Calculations on NaMnPO4 (R-3, No. 148) with r2SCAN+U yield a total magnetic moment per atom of 0.00 μ_B/atom.
With r2SCAN meta-GGA, we obtain for MoGa2 (Fddd, No. 70) a total magnetic moment per atom of 0.00 μ_B/atom.
Calculations on fluorite-type CoH2 with r2SCAN meta-GGA yield a total magnetic moment per atom of 0.00 μ_B/atom.
Calculations on PaCI (R-3m, No. 166) with r2SCAN+rVV10 yield a total magnetic moment per atom of 0.00 μ_B/atom.
With r2SCAN meta-GGA, we obtain for hexagonal RhB a total magnetic moment per atom of 0.00 μ_B/atom.
Calculations on K2O2 (Cmce, No. 64) with HSE06 hybrid DFT yield a total magnetic moment per atom of 0.00 μ_B/atom.
With r2SCAN meta-GGA, we obtain for Sr2Cu2CoO2Se2 (I4/mmm, No. 139) a total magnetic moment per atom of 0.00 μ_B/atom.
With r2SCAN meta-GGA, we obtain for Fe(IO3)3 (P63, No. 173) a total magnetic moment per atom of 0.00 μ_B/atom.
Calculations on PtAs2 (Pa-3, No. 205) with DFT (PBE) yield a total magnetic moment per atom of 0.00 μ_B/atom.
Calculations on Cs3Au2Sn2 (P-42m) with DFT (PBE) yield a total magnetic moment per atom of 0.00 μ_B/atom.
Calculations on AgCoP2Se6 (C2/c, No. 15) with r2SCAN+rVV10 yield a total magnetic moment per atom of 0.00 μ_B/atom.
With r2SCAN+U, we obtain for BeFe2SCl4 (I41/amd) a total magnetic moment per atom of 0.00 μ_B/atom.